Calculated properties

CrB-type YGe(010), 21.5 Å film | DFT (PBE) | average nearest-neighbor distance ⟨dNN⟩: 2.846 Å | slab thickness d between the centres of the outermost atoms: 18.91 Å | separation of the closest pair of atoms: 2.693 Å
AuInSn(001) in C2/m, 11.6 Å film | DFT (PBE) | average nearest-neighbor distance ⟨dNN⟩: 2.855 Å | slab thickness d between the centres of the outermost atoms: 8.877 Å | separation of the closest pair of atoms: 2.827 Å
α-LiBO₂(010), 4.4 Å film | r2SCAN meta-GGA (remark: doubtful: the cell's symmetry or starting geometry may have kept it from a lower structure) | average nearest-neighbor distance ⟨dNN⟩: 1.399 Å | slab thickness d between the centres of the outermost atoms: 3.054 Å | separation of the closest pair of atoms: 1.242 Å
tetragonal LaC2 in I4/mmm, (100) surface, 9.7 Å film | DFT (PBEsol) | average nearest-neighbor distance ⟨dNN⟩: 1.738 Å | slab thickness d between the centres of the outermost atoms: 7.819 Å | separation of the closest pair of atoms: 1.278 Å
RhPb2 in I4/mcm, (101) surface, 4.5 Å film | DFT (PBE) | average nearest-neighbor distance ⟨dNN⟩: 2.772 Å | slab thickness d between the centres of the outermost atoms: 3.112 Å | separation of the closest pair of atoms: 2.756 Å
Sr₂InPO₆(110) in Fm3̄m, 8.2 Å film | DFT (PBEsol) | average nearest-neighbor distance ⟨dNN⟩: 1.928 Å | slab thickness d between the centres of the outermost atoms: 7.773 Å | separation of the closest pair of atoms: 1.573 Å
zircon-type BNbO₄(110), 4.4 Å film | DFT (PBE) | average nearest-neighbor distance ⟨dNN⟩: 1.587 Å | slab thickness d between the centres of the outermost atoms: 4.013 Å | separation of the closest pair of atoms: 1.480 Å
Al3AsSb2 in Imm2, (010) surface, 19.1 Å film | r2SCAN meta-GGA | average nearest-neighbor distance ⟨dNN⟩: 2.534 Å | slab thickness d between the centres of the outermost atoms: 17.49 Å | separation of the closest pair of atoms: 2.435 Å
HgCd2S2Se in P3m1, (11-20) surface, 8.4 Å film | DFT (PBEsol) | average nearest-neighbor distance ⟨dNN⟩: 2.495 Å | slab thickness d between the centres of the outermost atoms: 6.957 Å | separation of the closest pair of atoms: 2.466 Å
vacancy-ordered double perovskite Cs₂SnCl₆(111) in Fm3̄m, 17.9 Å film | r2SCAN meta-GGA | average nearest-neighbor distance ⟨dNN⟩: 2.724 Å | slab thickness d between the centres of the outermost atoms: 14.95 Å | separation of the closest pair of atoms: 2.446 Å
NbWTi₂O₈(001) in Immm, 10.2 Å film | r2SCAN meta-GGA | average nearest-neighbor distance ⟨dNN⟩: 1.920 Å | slab thickness d between the centres of the outermost atoms: 9.438 Å | separation of the closest pair of atoms: 1.834 Å
Mg₄S₂SeTe(112̄0) in P3m1, 6.3 Å film | DFT (PBEsol) | average nearest-neighbor distance ⟨dNN⟩: 2.453 Å | slab thickness d between the centres of the outermost atoms: 5.049 Å | separation of the closest pair of atoms: 2.362 Å
W₂MoSi₆(100) in C2/m, 5.9 Å film | DFT (PBE) | average nearest-neighbor distance ⟨dNN⟩: 2.437 Å | slab thickness d between the centres of the outermost atoms: 5.452 Å | separation of the closest pair of atoms: 2.339 Å
ZnBi(001) in Pbca, 12.7 Å film | DFT (PBE) | average nearest-neighbor distance ⟨dNN⟩: 2.694 Å | slab thickness d between the centres of the outermost atoms: 10.60 Å | separation of the closest pair of atoms: 2.587 Å
B2 NiAl in Pm-3m, (110) surface, 6.1 Å film | DFT (PBEsol) | average nearest-neighbor distance ⟨dNN⟩: 2.434 Å | slab thickness d between the centres of the outermost atoms: 4.202 Å | separation of the closest pair of atoms: 2.384 Å
Pb₂SeTe(110) in Pmc2₁, 12.7 Å film | DFT (PBEsol) | average nearest-neighbor distance ⟨dNN⟩: 2.948 Å | slab thickness d between the centres of the outermost atoms: 9.767 Å | separation of the closest pair of atoms: 2.841 Å
AgCrSe₂(112̄0) in R3m, 5.6 Å film | DFT (PBE) | average nearest-neighbor distance ⟨dNN⟩: 2.486 Å | slab thickness d between the centres of the outermost atoms: 4.078 Å | separation of the closest pair of atoms: 2.438 Å
CdZnTe₂(112̄0) in R3m, 6.8 Å film | DFT (PBE) | average nearest-neighbor distance ⟨dNN⟩: 2.686 Å | slab thickness d between the centres of the outermost atoms: 5.055 Å | separation of the closest pair of atoms: 2.619 Å
alpha-Ti in P63/mmc, (11-20) surface, 4.3 Å film | DFT (PBEsol) | average nearest-neighbor distance ⟨dNN⟩: 2.705 Å | slab thickness d between the centres of the outermost atoms: 2.721 Å | separation of the closest pair of atoms: 2.705 Å
InGaS₃(112̄0) in R3c, 9.5 Å film | r2SCAN meta-GGA | average nearest-neighbor distance ⟨dNN⟩: 2.315 Å | slab thickness d between the centres of the outermost atoms: 9.382 Å | separation of the closest pair of atoms: 2.208 Å
HfTaSSe3 in Cm, sheet, 1 layer | PBE+D3(BJ) | average nearest-neighbor distance ⟨dNN⟩: 2.551 Å | out-of-plane distance between the outermost atoms: 3.291 Å | length of lattice vector a: 3.548 Å | cell parameter along the b axis: 6.167 Å
NiCu₄, film, in (001) orientation,, about 11 Å thick ({311} on the underlying cubic axes), with Al for the outermost Cu | DFT (PBE) | average nearest-neighbor distance ⟨dNN⟩: 2.513 Å | out-of-plane distance between the outermost atoms: 9.642 Å | nearest-neighbour separation between a substitutional atom and the host film: 2.490 Å
NiCu4Al5 in Cm, (010) surface, 4.1 Å film | DFT (PBE) | average nearest-neighbor distance ⟨dNN⟩: 2.473 Å | slab thickness d between the centres of the outermost atoms: 2.250 Å | separation of the closest pair of atoms: 2.396 Å
SnSb in I-4m2, (100) surface, 11.9 Å film | DFT (PBEsol) | average nearest-neighbor distance ⟨dNN⟩: 2.931 Å | slab thickness d between the centres of the outermost atoms: 9.635 Å | separation of the closest pair of atoms: 2.912 Å
chalcopyrite CuAlS₂(110), 9.4 Å film | DFT (PBE) | average nearest-neighbor distance ⟨dNN⟩: 2.251 Å | slab thickness d between the centres of the outermost atoms: 8.333 Å | separation of the closest pair of atoms: 2.175 Å
CaF2-type CoSi₂(111), 15.5 Å film | DFT (PBE) | average nearest-neighbor distance ⟨dNN⟩: 2.314 Å | slab thickness d between the centres of the outermost atoms: 13.75 Å | separation of the closest pair of atoms: 2.292 Å
Ni2Cu3 in Immm, (001) surface, 6.2 Å film | DFT (PBEsol) | average nearest-neighbor distance ⟨dNN⟩: 2.443 Å | slab thickness d between the centres of the outermost atoms: 4.865 Å | separation of the closest pair of atoms: 2.432 Å
FeSi-type RhSi(001), 9.4 Å film | DFT (PBE) | average nearest-neighbor distance ⟨dNN⟩: 2.449 Å | slab thickness d between the centres of the outermost atoms: 7.746 Å | separation of the closest pair of atoms: 2.427 Å
MgCd₃O₄(010) in Amm2, 8.6 Å film | r2SCAN meta-GGA | average nearest-neighbor distance ⟨dNN⟩: 2.031 Å | slab thickness d between the centres of the outermost atoms: 7.305 Å | separation of the closest pair of atoms: 1.926 Å
γ-TiCu in P4/nmm, (110) surface, 6.6 Å film | DFT (PBE) | average nearest-neighbor distance ⟨dNN⟩: 2.558 Å | slab thickness d between the centres of the outermost atoms: 4.374 Å | separation of the closest pair of atoms: 2.539 Å
PbSn₂O₃(010) in P2₁/m, 5.9 Å film | DFT (PBEsol) | average nearest-neighbor distance ⟨dNN⟩: 2.164 Å | slab thickness d between the centres of the outermost atoms: 3.903 Å | separation of the closest pair of atoms: 2.123 Å
MoPt₂(001) in Immm, 4.1 Å film | DFT (PBEsol) | average nearest-neighbor distance ⟨dNN⟩: 2.712 Å | slab thickness d between the centres of the outermost atoms: 2.696 Å | separation of the closest pair of atoms: 2.696 Å